Calculated properties

YCoNi in Imma | DFT (r2SCAN) | E_f: -0.21 eV/atom
strontium thiocyanate in #15 | r2SCAN+rVV10 | E_f: -0.58 eV/atom
HfNiH3 in #63 | DFT (r2SCAN) | E_f: -0.43 eV/atom
α-Ga4GeO8 in #12 | DFT (r2SCAN) | E_f: -2.02 eV/atom
Ag4HfTe4 in #55 | DFT (r2SCAN) | E_f: -0.32 eV/atom
SrMnSnS4 in #43 | r2SCAN+rVV10 | E_f: -1.25 eV/atom
Sc2Co5AlB2 in P4/mbm | DFT (r2SCAN) | E_f: -0.51 eV/atom
D019 WIr3 | r2SCAN+rVV10 | E_f: -0.37 eV/atom
LiSrGe2 in #62 | DFT (r2SCAN) | E_f: -0.61 eV/atom
Li2Ca3Ga9 in #71 | DFT (r2SCAN) | E_f: -0.51 eV/atom
Pr2Ga in #62 | DFT (r2SCAN) | E_f: -0.46 eV/atom
Hf3Fe2Si3 in #63 | DFT (r2SCAN) | E_f: -0.70 eV/atom